Simulation summary

Q: What does HSE06 on r2SCAN geometries give for an H atom (of a hydroxyl; nearest O at 0.999 and 1.68 Å; its O has In at 2.18 Å (which has 5 O), In at 2.26 Å (5 O), In at 2.28 Å (5 O)) at interstitial H (charge +1; as a hydroxyl; nearest metals In at 2.5 Å, In at 2.5 Å, Zn at 2.6 Å, In at 2.7 Å and In at 2.7 Å) in low-density a-InGaZnO$_4$ (ρ = 4.75 g/cm³) (remark: such values missed their lab check, which had only other elements; a learned potential made the glass)?
A: The quadrupole coupling C_Q of ²H is 0.192 MHz and the field-gradient asymmetry η is 0.05.